Computed values

formula & space group & method & result \\
\hline
BaCuSb & P6$_{3}$/mmc & r²SCAN+rVV10 & mean atoms-in-molecules (AIM) basin volume for Ba 27.9 Å3; mean atoms-in-molecules (AIM) basin volume for Cu 20.6 Å3; mean atoms-in-molecules (AIM) basin volume for Sb 37.6 Å3 \\
Sr$_{5}$Au$_{2}$O$_{8}$ & I4/mmm & r2SCAN meta-GGA & mean atoms-in-molecules (AIM) basin volume for Sr 16.1 Å3; mean atoms-in-molecules (AIM) basin volume for Au 16.8 Å3; mean atoms-in-molecules (AIM) basin volume for O 14.0 Å3 \\